DFT results

Task: estimate the LAK result for Mg2ZrMnN4 (P2/m) (on the lattice of Mg2ZrTiN4).
Answer: net magnetic moment 0.37 μB/atom

Q: What does PBEsol give for Ag4Co3Cu (P2/m, monoclinic) (+1.5% equibiaxial strain in (001), other strain components zero)?
A: The net magnetic moment is 0.63 μB/atom.

Q: What does optB86b-vdW give for UFe2P2 (P4/nmm) (+1.5% biaxial strain in the (001) plane)?
A: The net magnetic moment is 0.06 μB/atom.

Q: What does v2-sregTM give for CrIr2Te4 (C2/m, monoclinic)?
A: The net magnetic moment is 0.57 μB/atom.

Task: estimate the r²SCAN result for IrO4Sr2 (P2/m, monoclinic).
Answer: net magnetic moment 0.14 μB/atom
As measured, IrO4Sr2 (I41/acd) has a saturation moment per atom of 0.0071 μB (polycrystal, 5 K, weak ferromagnet, value at 70 kOe, magnetometry).

Task: estimate the HSE06 result for CrMo5N6 (C2/m, monoclinic).
Answer: net magnetic moment 0.34 μB/atom

Q: What does LDA give for Co2NbPb (Fm-3m, cubic) (in the NbCo2Sn lattice)?
A: The net magnetic moment is 0.30 μB/atom.

Task: estimate the HSE06 result for Ba2NiP2 (I4/mmm) (at 1 GPa).
Answer: net magnetic moment 0.40 μB/atom